Simulation summary

Crystal & Space group & Functional & Ratio of the heavier carrier's mean mass to the lighter one's \\
\hline
Rb2AgBr3 & Pnma, no. 62 & r2SCAN+rVV10 & 22.16 \\